zinc-blende GaAs (F-43m), W on Ga's site, in its lowest form at each charge by HSE06 hybrid DFT (remark: the spin is unsure) → relaxation volume (charge 0) 3.0 Å³, slope of the formation energy with tensile biaxial strain in the (001) plane (charge 0, minimum over orientations) -22 meV/%, slope of the formation energy with tensile biaxial strain in the (001) plane (charge 0, maximum over orientations) -1 meV/%, slope of the formation energy with tensile strain under uniaxial stress along [110] (charge 0, minimum over orientations) -11 meV/%, slope of the formation energy with tensile strain under uniaxial stress along [110] (charge 0, maximum over orientations) -1 meV/%
cubic BAs (F-43m), Si on As's site next to Si on B's site, in its lowest form at each charge by r2SCAN meta-GGA (remark: not checked against measurements) → relaxation volume (charge 0) 11.6 Å³, slope of the formation energy with tensile biaxial strain in the (001) plane (charge 0) -157 meV/%, slope of the formation energy with tensile strain under uniaxial stress along [110] (charge 0, minimum over orientations) -81 meV/%, slope of the formation energy with tensile strain under uniaxial stress along [110] (charge 0, maximum over orientations) -74 meV/%
monoclinic zirconia, Ta substitutional on Zr neighboring an Al substitutional on Zr, ground-state configuration in each charge state by HSE06 hybrid DFT (remark: not checked against measurements) → relaxation volume (charge -1, Fermi level at the valence band top) -7.4 Å³, relaxation volume (charge -1, Fermi level at the conduction band bottom) -6.8 Å³
hexagonal lanthanum oxide, missing O atom neighboring a S substitutional on O, ground-state configuration along the migration path by HSE06 hybrid DFT (remark: not checked against measurements) → relaxation volume (charge +2, Fermi level at the valence band top) 21.8 Å³, relaxation volume (charge +2, Fermi level at the conduction band bottom) 23.4 Å³
theta-alumina, Si substitutional on Al neighboring a Ga substitutional on Al, ground-state configuration in each charge state by HSE06 hybrid DFT (remark: not checked against measurements) → relaxation volume (charge -1, Fermi level at the valence band top) 6.6 Å³, relaxation volume (charge -1, Fermi level at the conduction band bottom) -0.7 Å³, slope of the formation energy with tensile biaxial strain in the (001) plane (charge -1, Fermi level at the valence band top) -65 meV/%, slope of the formation energy with tensile strain under uniaxial stress along [100] (charge -1, Fermi level at the valence band top) -88 meV/%
zinc-blende indium phosphide (F-43m), antisite P on the In sublattice neighboring a N substitutional on P, ground-state configuration in each charge state by HSE06 hybrid DFT (remark: the pair may not be bound) → relaxation volume (charge +2, Fermi level at the valence band top) -28.0 Å³, relaxation volume (charge +2, Fermi level at the conduction band bottom) 0.4 Å³, slope of the formation energy with tensile biaxial strain in the (001) plane (charge +2, Fermi level at the valence band top, minimum over orientations) 67 meV/%, slope of the formation energy with tensile biaxial strain in the (001) plane (charge +2, Fermi level at the valence band top, maximum over orientations) 135 meV/%, slope of the formation energy with tensile strain under uniaxial stress along [110] (charge +2, Fermi level at the valence band top, minimum over orientations) 0 meV/%, slope of the formation energy with tensile strain under uniaxial stress along [110] (charge +2, Fermi level at the valence band top, maximum over orientations) 90 meV/%
rutile germanium dioxide (P4_2/mnm), Ta interstitial defect, ground-state configuration along the migration path by HSE06 hybrid DFT (remark: a rival form or path lies close; not checked against measurements) → relaxation volume (charge +3, Fermi level at the valence band top) 32.5 Å³, relaxation volume (charge +3, Fermi level at the conduction band bottom) 57.8 Å³
o-hafnium oxide (Pca2_1), Y substitutional on Hf neighboring a Ta substitutional on Hf, ground-state configuration in each charge state by r2SCAN meta-GGA (remark: not checked against measurements) → relaxation volume (charge 0) 3.9 Å³, slope of the formation energy with tensile biaxial strain in the (001) plane (charge 0) -74 meV/%, slope of the formation energy with tensile strain under uniaxial stress along [100] (charge 0) -25 meV/%
HZO (Pc), Ti substitutional on Hf neighboring an Al substitutional on Hf, chemically ordered alloy, most stable configuration at every charge state by DD-r2SCAN (remark: not checked against measurements) → relaxation volume (charge -2, Fermi level at the valence band top) -0.4 Å³, relaxation volume (charge -2, Fermi level at the conduction band bottom) -4.7 Å³
zinc-blende ZnTe, Ni substitutional on Zn, ground-state configuration in each charge state by DD-r2SCAN (remark: not checked against measurements) → relaxation volume (charge -1, Fermi level at the valence band top) -8.5 Å³, relaxation volume (charge -1, Fermi level at the conduction band bottom) -25.4 Å³, slope of the formation energy with tensile biaxial strain in the (001) plane (charge -1, Fermi level at the valence band top) 25 meV/%, slope of the formation energy with tensile strain under uniaxial stress along [110] (charge -1, Fermi level at the valence band top, minimum over orientations) 6 meV/%, slope of the formation energy with tensile strain under uniaxial stress along [110] (charge -1, Fermi level at the valence band top, maximum over orientations) 18 meV/%
cuprite (cuprous oxide), Zn substitutional on Cu neighboring a Zn substitutional on Cu, ground-state configuration in each charge state by DD-r2SCAN (remark: not checked against measurements) → relaxation volume (charge 0) 3.8 Å³, slope of the formation energy with tensile biaxial strain in the (001) plane (charge 0, minimum over orientations) -39 meV/%, slope of the formation energy with tensile biaxial strain in the (001) plane (charge 0, maximum over orientations) 8 meV/%, slope of the formation energy with tensile strain under uniaxial stress along [110] (charge 0, minimum over orientations) -32 meV/%, slope of the formation energy with tensile strain under uniaxial stress along [110] (charge 0, maximum over orientations) 10 meV/%
wurtzite zinc oxide, S substitutional on O neighboring a S substitutional on O, ground-state configuration in each charge state by DD-r2SCAN (remark: the pair may not be bound; not checked against measurements) → relaxation volume (charge 0) 24.1 Å³, slope of the formation energy with tensile biaxial strain in the (001) plane (charge 0) -218 meV/%, slope of the formation energy with tensile strain under uniaxial stress along [100] (charge 0) -60 meV/%